Computed values

## (021)-oriented orthorhombic MnFe14Al surface (Cmmm, no. 65)
r2SCAN meta-GGA results
surface energy σ: 2.31 J/m2

## Li16Ta15NbO48 (Cm), (001) surface
r2SCAN meta-GGA results
surface energy σ: 0.99 J/m2

## (111)-oriented orthorhombic Zr2GaSi surface (Amm2, no. 38)
r2SCAN meta-GGA results
surface energy σ: 1.72 J/m2

## (131)-oriented orthorhombic Nb3Be2B4 surface (Cmmm, no. 65)
r2SCAN meta-GGA results
surface energy σ: 2.73 J/m2

## Zr2InN (P63/mmc), (10-11) surface
r²SCAN+rVV10 results
surface energy σ: 1.82 J/m2

## (112)-oriented tetragonal Ag3GeTe4 surface (I-42m, no. 121)
r²SCAN+rVV10 results
surface energy σ: 0.46 J/m2

## (210)-oriented monoclinic AlGe surface (P21/c, no. 14)
r2SCAN meta-GGA results
surface energy σ: 0.72 J/m2

## (310)-oriented cubic Hg3BeTe4 surface (P-43m, no. 215)
r2SCAN meta-GGA results
remark: perhaps lowered by a distortion
surface energy σ: 0.21 J/m2

## grattarolaite (Fe3O3(PO4)), (02-21) face
r²SCAN+U results
remark: may be polar
surface energy σ: 1.35 J/m2

## (110)-oriented tetragonal AgCuAl2Se4 surface (I-4, no. 82)
r2SCAN meta-GGA results
surface energy σ: 0.64 J/m2

## (11-23)-oriented rhombohedral Zr2Ti3Os surface (R-3m, no. 166)
r2SCAN meta-GGA results
surface energy σ: 2.19 J/m2

## AuGa2 (Fm-3m), (110) surface
r2SCAN meta-GGA results
surface energy σ: 0.82 J/m2